r2SCAN+rVV10 run on La2Mn2Se5 in Ima2 finished: average partial charge on lanthanum by Bader partitioning = 1.86 e, average partial charge on manganese by Bader partitioning = 1.12 e, average partial charge on selenium by Bader partitioning = -1.19 e
r2SCAN+rVV10 run on ReCl3 in R-3m finished: average partial charge on rhenium by Bader partitioning = 1.33 e, average partial charge on chlorine by Bader partitioning = -0.44 e
r2SCAN run on Ca3H5Br in Cmcm finished: average partial charge on calcium by Bader partitioning = 1.49 e, average partial charge on hydrogen by Bader partitioning = -0.73 e, average partial charge on bromine by Bader partitioning = -0.83 e
r2SCAN run on Sc2VGaC in P4/mmm, No. 123 finished: average partial charge on scandium by Bader partitioning = 1.56 e, average partial charge on vanadium by Bader partitioning = 0.81 e, average partial charge on gallium by Bader partitioning = -1.71 e, average partial charge on carbon by Bader partitioning = -2.23 e
r2SCAN+rVV10 run on Cd3In2Cl8 in C2/m, No. 12 finished: average partial charge on cadmium by Bader partitioning = 1.22 e, average partial charge on indium by Bader partitioning = 0.83 e, average partial charge on chlorine by Bader partitioning = -0.66 e
r2SCAN run on Y7Pd2Pt2 in Imm2, No. 44 finished: average partial charge on yttrium by Bader partitioning = 1.44 e, average partial charge on palladium by Bader partitioning = -2.24 e, average partial charge on platinum by Bader partitioning = -2.81 e
r2SCAN run on CaFe2B6 in Immm, No. 71 finished: average partial charge on calcium by Bader partitioning = 1.37 e, average partial charge on iron by Bader partitioning = 0.53 e, average partial charge on boron by Bader partitioning = -0.40 e
r2SCAN run on Ca3YHf2As6 in C2/m, No. 12 finished: average partial charge on calcium by Bader partitioning = 1.42 e, average partial charge on yttrium by Bader partitioning = 1.81 e, average partial charge on hafnium by Bader partitioning = 1.89 e, average partial charge on arsenic by Bader partitioning = -1.64 e
r2SCAN+rVV10 run on C5H5CoN2S2 in P2_1/c, No. 14 finished: average partial charge on cobalt by Bader partitioning = 0.83 e, average partial charge on carbon by Bader partitioning = -0.13 e, average partial charge on nitrogen by Bader partitioning = -1.37 e, average partial charge on hydrogen by Bader partitioning = 0.13 e, average partial charge on sulfur by Bader partitioning = 0.97 e
r2SCAN+rVV10 run on CsNpTeSe in R3m, No. 160 finished: average partial charge on cesium by Bader partitioning = 0.76 e, average partial charge on neptunium by Bader partitioning = 1.74 e, average partial charge on tellurium by Bader partitioning = -1.21 e, average partial charge on selenium by Bader partitioning = -1.29 e
r2SCAN+rVV10 run on Cs2CaNb6Cl18 in R-3 finished: average partial charge on cesium by Bader partitioning = 0.88 e, average partial charge on calcium by Bader partitioning = 1.62 e, average partial charge on niobium by Bader partitioning = 1.39 e, average partial charge on chlorine by Bader partitioning = -0.65 e
r2SCAN+U+rVV10 run on In2VCl2F2 in C2/m, No. 12 finished: average partial charge on indium by Bader partitioning = 0.85 e, average partial charge on vanadium by Bader partitioning = 1.50 e, average partial charge on chlorine by Bader partitioning = -0.77 e, average partial charge on fluorine by Bader partitioning = -0.83 e
r2SCAN+U run on CuFeCrO4 in P4122 finished: average partial charge on copper by Bader partitioning = 1.21 e, average partial charge on iron by Bader partitioning = 1.91 e, average partial charge on chromium by Bader partitioning = 1.86 e, average partial charge on oxygen by Bader partitioning = -1.24 e
r2SCAN run on Ta4Nb2Zn3C3 in C2/c, No. 15 finished: average partial charge on tantalum by Bader partitioning = 1.32 e, average partial charge on niobium by Bader partitioning = 1.28 e, average partial charge on zinc by Bader partitioning = -0.62 e, average partial charge on carbon by Bader partitioning = -2.00 e
r2SCAN+rVV10 run on Rb2KAmCl6 in R-3m finished: average partial charge on rubidium by Bader partitioning = 0.90 e, average partial charge on potassium by Bader partitioning = 0.85 e, average partial charge on americium by Bader partitioning = 2.00 e, average partial charge on chlorine by Bader partitioning = -0.78 e
r2SCAN run on NiRuAs6 in C2/m finished: average partial charge on nickel by Bader partitioning = 0.12 e, average partial charge on ruthenium by Bader partitioning = 0.00 e, average partial charge on arsenic by Bader partitioning = -0.02 e
r2SCAN run on IrBiSb in P21/c finished: average partial charge on iridium by Bader partitioning = -0.82 e, average partial charge on bismuth by Bader partitioning = 0.38 e, average partial charge on antimony by Bader partitioning = 0.45 e
r2SCAN run on V2Fe3Ru3 in R3m, No. 160 finished: average partial charge on vanadium by Bader partitioning = 1.10 e, average partial charge on iron by Bader partitioning = 0.17 e, average partial charge on ruthenium by Bader partitioning = -0.91 e
r2SCAN run on Nd8CoGa3 in P6_3mc, No. 186 finished: average partial charge on neodymium by Bader partitioning = 0.97 e, average partial charge on cobalt by Bader partitioning = -2.05 e, average partial charge on gallium by Bader partitioning = -1.89 e
r2SCAN run on ScRhSn2 in Cmcm, No. 63 finished: average partial charge on scandium by Bader partitioning = 1.52 e, average partial charge on rhodium by Bader partitioning = -1.24 e, average partial charge on tin by Bader partitioning = -0.14 e
r2SCAN run on NiPt2Zn in Cmmm, No. 65 finished: average partial charge on nickel by Bader partitioning = 0.40 e, average partial charge on platinum by Bader partitioning = -0.55 e, average partial charge on zinc by Bader partitioning = 0.69 e
r2SCAN+rVV10 run on Cs3Pa2Se5F2 in I4/mmm finished: average partial charge on cesium by Bader partitioning = 0.83 e, average partial charge on protactinium by Bader partitioning = 2.31 e, average partial charge on selenium by Bader partitioning = -1.11 e, average partial charge on fluorine by Bader partitioning = -0.78 e
r2SCAN run on Nb3VC2As2 in P3m1, No. 156 finished: average partial charge on niobium by Bader partitioning = 1.49 e, average partial charge on vanadium by Bader partitioning = 1.34 e, average partial charge on carbon by Bader partitioning = -1.84 e, average partial charge on arsenic by Bader partitioning = -1.07 e
r2SCAN run on YScAs2 in P4/mmm, No. 123 finished: average partial charge on yttrium by Bader partitioning = 1.80 e, average partial charge on scandium by Bader partitioning = 1.71 e, average partial charge on arsenic by Bader partitioning = -1.75 e